Calculations on IrI3/IrAl(110) with mixed Al/Ir termination with rev-vdW-DF2 (remark: some starts fell apart, so it may be short-lived) yield a smallest bond length between Ir of the adsorbate and Al of the surface of 2.38 Å, a minimum Ir(ads)-Ir(surf) bond distance of 2.92 Å, a smallest bond length between I of the adsorbate and Ir of the surface of 2.75 Å, a smallest bond length between I of the adsorbate and Al of the surface of 3.05 Å and a longest Ir-I bond length in the adsorbate of 2.87 Å.